First-principles data

When monoclinic Y4N2Te2S (C2/m) is calculated with r²SCAN + spin-orbit coupling (remark: The undoped crystal's own electrons and holes change the coefficient by 10 μV/K or more up to 10¹⁸ per cm³ at 900 K, and the second set's often at heavier doping and lower temperature too. Those values hang on the gap, and on giving electrons and holes the same relaxation time. r2SCAN usually makes a gap too narrow. HSE06 gives these bands a gap of 1.51 eV), the Seebeck coefficient along the most conductive principal axis at 600 K without doping is 188 uV/K, the Seebeck coefficient along the most conductive principal axis at 900 K without doping is 14 uV/K, the intrinsic thermopower along the second most conductive direction at 600 K is 317 uV/K, the intrinsic thermopower along the second most conductive direction at 900 K is 199 uV/K, the intrinsic S at T = 600 K along the principal axis with the smallest σ is 75 uV/K and the intrinsic S at T = 900 K along the principal axis with the smallest σ is 483 uV/K.
When cubic cadmium polonide (F-43m) is calculated with r²SCAN + spin-orbit coupling (remark: The undoped crystal's own electrons and holes change the coefficient by 10 μV/K or more up to 10¹⁹ per cm³ at 300 K, up to 10¹⁹ at 600 K and up to 10²⁰ at 900 K, and the second set's often at heavier doping and lower temperature too. Those values, of which some even have their sign reversed, hang on the gap, and on giving electrons and holes the same relaxation time. r2SCAN can close a real gap. HSE06 gives these bands no gap), the intrinsic S at room temperature is -54 uV/K, the intrinsic S at 600 K is -48 uV/K and the intrinsic S at 900 K is -43 uV/K.
We ran r²SCAN + spin-orbit coupling on monoclinic Cu2B2SeS3 (C2) and found that its intrinsic S at 900 K is -485 uV/K.
We ran r²SCAN + spin-orbit coupling on orthorhombic BaHgS2 (Pmc21) and found that its Sa (undoped, 900 K) is -615 uV/K, its b-axis Seebeck coefficient αb (undoped, T = 900 K) is -729 uV/K and its thermopower S (undoped, c direction, 900 K) is -453 uV/K.